First-principles data

- a-SiO₂ slab with 4.1 surface OH per nm², tricarbonyl(2,3-dimethylbutadiene)ruthenium adsorbed on a full inhibitor layer of acetic acid (bound by AcOH + OH* → C2H3O2* + H2O; 3.4 per nm²), less one molecule per cell,, 1.45 nm² cell, gas at 10 Pa: transition-state theory on ωB97M-V//r²SCAN+rVV10 (remark: not checked against measurements; one patch of a glass that a learned potential made; the slab has a lower form; with estimated vibrations) log10 of the equilibrium fractional coverage by the intact molecule, ignoring reactions (250 °C) -7.9